r2SCAN+U predicts that CuFeO5Rh2 (space group P-6m2) (remark: the magnetic order is undecided) has a site magnetic moment (max.) of 3.73 μ_B, a μ0M of 0.19 T and a ferromagnetic stabilization energy relative to the lowest competing magnetic order of -287.8 meV per magnetic atom.
r2SCAN+U predicts that Al5Cr3O12 (space group P321) has a site magnetic moment (max.) of 2.43 μ_B, a μ0M of 0.00 T and a ferromagnetic stabilization energy relative to the lowest competing magnetic order of -167.8 meV per magnetic atom.
r2SCAN+U predicts that Ni2O4Zr (space group P1) has a site magnetic moment (max.) of 1.67 μ_B, a μ0M of 0.06 T and a ferromagnetic stabilization energy relative to the lowest competing magnetic order of -88 meV per magnetic atom.
r2SCAN+U gives InMoO4Zn (space group Imma) a site magnetic moment (max.) of 1.75 μ_B, a μ0M of 0.00 T and a ferromagnetic stabilization energy relative to the lowest competing magnetic order of -88 meV per magnetic atom.
r2SCAN+U gives Cu5F21Li3Na3 (space group P321) a site magnetic moment (max.) of 1.22 μ_B, a μ0M of 0.00 T and a ferromagnetic stabilization energy relative to the lowest competing magnetic order of -76 meV per magnetic atom.
r2SCAN+rVV10 predicts that Mo3Te5 (space group P-1) (remark: the magnetic order is undecided) has a site magnetic moment (max.) of 0.16 μ_B, an abs((N_↑ − N_↓)/(N_↑ + N_↓)) at EF of 52 % and a ferromagnetic stabilization energy relative to the lowest competing magnetic order of 0.0 meV per magnetic atom.
r2SCAN+rVV10 predicts that Bi2IrVTe6 (space group P-1) (remark: the magnetic order is undecided) has a site magnetic moment (max.) of 2.14 μ_B, a μ0M of 0.08 T and an abs((N_↑ − N_↓)/(N_↑ + N_↓)) at EF of 37 %.
DFT (r2SCAN) predicts that Co4SbTe3 (space group P63/mmc) has a site magnetic moment (max.) of 1.66 μ_B, a μ0M of 0.41 T, an abs((N_↑ − N_↓)/(N_↑ + N_↓)) at EF of 24 % and a ferromagnetic stabilization energy relative to the lowest competing magnetic order of 32 meV per magnetic atom.
DFT (r2SCAN) gives MnHfF6 (space group Fm-3m) a site magnetic moment (max.) of 4.26 μ_B, a μ0M of 0.00 T and a ferromagnetic stabilization energy relative to the lowest competing magnetic order of -1 meV per magnetic atom.
DFT (r2SCAN) predicts that Co5GaPt2 (space group Amm2) has a site magnetic moment (max.) of 2.11 μ_B, a μ0M of 1.14 T, an abs((N_↑ − N_↓)/(N_↑ + N_↓)) at EF of 57 % and a ferromagnetic stabilization energy relative to the lowest competing magnetic order of 84 meV per magnetic atom.
r2SCAN+U predicts that YCoMnF7 (space group Pnma) has a site magnetic moment (max.) of 4.33 μ_B, a μ0M of 0.18 T and a ferromagnetic stabilization energy relative to the lowest competing magnetic order of -9 meV per magnetic atom.
r2SCAN+U predicts that Al3NiO6 (space group R3) (remark: the magnetic order is undecided) has a site magnetic moment (max.) of 1.68 μ_B, a μ0M of 0.00 T and a ferromagnetic stabilization energy relative to the lowest competing magnetic order of -1 meV per magnetic atom.